## Aurivillius-phase Ta2Bi2SrO9 (space group Cmc2_1), Pt interstitial
HSE06 hybrid DFT results
remark: a lower state may be missing; spin-orbit coupling matters here, and is left out; less sure for a partly filled d or f shell; the host's gap is unsure; this method missed its lab check
transition level above valence band (+4/+2): 1.32 eV
transition level below conduction band (+4/+2): 2.44 eV